Simulation summary

Crystal & Symmetry & System & Theory & Remark & Result & experimental value \\
\hline
trigonal Hf$_2$S$_2$Se$_4$Sn & P3m1, #156 & - & optB86b-vdW & - & volume 24.3 A^3/atom & - \\
monoclinic AsB$_3$Bi$_3$Ga & Cm, #8 & - & HSE & - & calculated E$_{gap}$ 0.44 eV & - \\
Ga2In2TeS3Se2 & P1 & - & WC & - & hole conductivity effective mass (directional harmonic mean) 1.221 m_0 & - \\
monoclinic Cu$_2$In$_5$Sr & C2/m, #12 & - & mBEEF & doubtful: it includes the strain energy of another functional's geometry & ΔE$_f$ -0.28 eV/atom & - \\
delafossite PdCoO2 & R-3m & +1% uniaxial strain along [0001] & PET-OMat-S (machine-learned potential) & - & frequency of the lowest Γ-point optical mode (negative values denote imaginary frequencies) 156.1 cm^-1 & - \\
trigonal CdGe$_2$SeTe$_2$ & P3m1, #156 & - & LDA & - & ΔE$_f$ -0.17 eV/atom & - \\
orthorhombic NRu$_2$ & Pnnm, #58 & in the unit cell of Ru$_2$C & GGA-PBEsol & - & density of states N(E) averaged over approximately E$_F$ ± 0.4 eV 0.840 states/eV per atom; maximum phonon frequency at Γ (simulation cell) 639.6 cm^-1 & - \\
CsRbLa2O4 & P-6m2 & - & PET-OMat-S+D3(BJ) (machine-learned potential) & without LO-TO splitting & highest-frequency Γ mode without LO–TO splitting 427 cm^-1 & - \\
monoclinic ordered Ac$_2$Se$_{1.5}$S$_{0.5}$Te & Cm, #8 & - & HSE & - & calculated E$_g$^dir 3.036 eV & - \\
orthorhombic MoNiTi & Fmmm, #69 & - & EAM (force field) & - & bulk modulus K 174 GPa & - \\
orthorhombic CaClCsI$_3$Rb & Imm2, #44 & - & GGA-PBEsol & doubtful: the cell and its end members may not have kept one structure & mixing enthalpy with respect to Immm Cs$_2$CaClI$_3$ and Immm Rb$_2$CaClI$_3$ 0.320 meV atom⁻¹ & - \\
rhombohedral InO$_2$Rb & R-3m, #166 & - & PBEsol+D3 & - & conduction-band effective mass 0.27 m_0 & - \\
SeO2 & Pmc21 & +2% uniaxial strain along [010] & LDA & - & calculated E$_{gap}$ 3.68 eV & - \\
hexagonal GeSe$_2$Ta & P-6m2, #187 & - & PET-MAD-S 1.6 (machine-learned potential) & - & elastic constant C$_{44}$ 9.32 GPa; Voigt-Reuss-Hill Poisson ratio ν$_{VRH}$ 0.330 & - \\
VTe2 & P-3m1 & - & HSE & - & magnetic moment 0.48 μB per atom & - \\
1T-HfS2 & P-3m1 & +2.4% uniaxial strain along [1-100] & HSE06+D3(BJ) & - & calculated E$_{gap}$ 1.83 eV & HfS2 (P-3m1): band gap 1.96 eV (n-type) \\